With r2SCAN with spin-orbit coupling, we obtain for ordered Mg₀.₂₅Cd₀.₂₅Zn₀.₅Te in I4̄2m, No. 121 a r²SCAN linear spin-splitting constant α_CBM of 0.04 eV Å, a r2SCAN Rashba fraction of the CBM spin texture of 0.00 % and a valley splitting at the valence band maximum (r2SCAN) of 0.000 meV.